Computed values

aqueous conversion of [Ga(CH2N5)(CH3N5)(OH)2(H2O)] (trigonal bipyramidal, singlet, ligand bound by 2 ring N, protonated at ring N) to [Ga(CH2N5)(CH3N5)(OH)2] (tetrahedral, singlet, ligand bound by 2 ring N, protonated at ring N), balanced by liquid water; ligand, in any protonation state: 5-aminotetrazolate by PBE0-D3(BJ)/SMD//B3LYP-D4 with no outer waters (remark: not checked against measurements) => standard Gibbs energy change at 25 °C -13.7 kJ/mol
aqueous conversion of [MoO2(C2HO4)2(H2O)] (distorted octahedral, singlet, ligand bound by 3 carboxyl O, protonated at carboxyl O ×2) to [MoO2(C2HO4)2] (octahedral, singlet, ligand bound by 4 carboxyl O, protonated at carboxyl O ×2), balanced by liquid water; ligand, in any protonation state: oxalate by r²SCAN-D4/SMD//B3LYP-D4 with no outer waters (remark: not checked against measurements) => standard Gibbs energy change at 25 °C -9.8 kJ/mol